Simulation summary

Within GGA-PBEsol, the iron cobalt nitride Fe$_7$CoN$_2$ (I4/mmm) is found to have an E$_f$ of -0.1 eV/atom.
Within SG4, L12 Pt$_3$Cd is found to have a mean density of states in a window of roughly ±0.2 eV centred on E$_F$ of 0.979 states/eV per atom.
Within rVV10, SbAlSe$_3$ (R3m) is found to have an E$_f$ of -0.5 eV/atom.
the titanium tantalum tungsten nitride TiTa$_2$WN$_4$ (P3m1) was studied in SCAN+rVV10, where its volume equals 10 Å³ per atom.
the barium rhodium cobalt antimonide BaRhCoSb$_2$ (I$\bar{4}$m2) was studied in PET-OMat-S (machine-learned potential), where its volume equals 25 Å³ per atom.
the sodium silver iodide Na$_4$AgI$_5$ (Immm) was studied in HSE06, where its density ρ equals 4.199 g/cc, its average nearest-neighbor distance equals 3.170 Å, its cell parameter a equals 4.530 Å, its lattice parameter b equals 6.430 Å, its c equals 22.66 Å and its mean distance d$_{avg}$ of the 6 nearest atoms from the Ag site equals 3.139 Å.
Within PBEsol+DMFT, the Ti-Ta-Pt-Al compound TiTaPtAl$_5$ (P4/mmm) is found to have a theoretical energy band gap of 0.0 eV.
the scandium indium aluminum nitride Sc$_2$InAl$_2$N$_5$ (R$\bar{3}$m) was studied in r²SCAN, where its lowest ω$_{opt}$(Γ) (< 0 if imaginary) equals 102.2 1/cm and its lattice contribution to the thermal conductivity normal to the c axis at 300 K equals 12.26 W/(m·K).
Within vdW-DF-cx, the Sr-Cu-Zn compound SrCu$_2$Zn (R$\bar{3}$m) is found to have a mean density of states in a window of roughly ±0.2 eV centred on E$_F$ of 0.454 states/eV per atom and a mean Fermi velocity ⟨v$_F$⟩ of 7.136 10⁵ m/s.
Within LDA, N$_3$Cl (Cmc2$_1$) is found to have a lowest ω$_{opt}$(Γ) (< 0 if imaginary) of 70.66 1/cm.
the Mg-Zn-Zr-Rh compound MgZnZr$_2$Rh$_2$ (Imma) was studied in r²SCAN, where its E$_f$ equals -0.5 eV/atom.
NbZr2C (Cmcm) (+1% biaxial strain in the (010) plane) was studied in HSE06, where its theoretical energy band gap equals 0.0 eV.
Ba$_2$H$_3$Br (P$\bar{3}$m1) was studied in AM05, where its theoretical energy band gap equals 2.1 eV.
Pt2ZnB (Imma) was studied in r²SCAN, where its volume equals 14 Å³ per atom.
H$_4$PbNCl$_3$ (R3) was studied in r²SCAN, where its electron band mass equals 0.54 mₑ.
Zn2TeSe (P-4m2) was studied in r²SCAN, where its density ρ equals 5.474 g/cc, its average nearest-neighbor distance equals 2.522 Å, its mean separation ⟨d⟩ between tellurium and its 4 closest neighbors equals 2.615 Å and its mean separation ⟨d⟩ between selenium and its 4 closest neighbors equals 2.492 Å.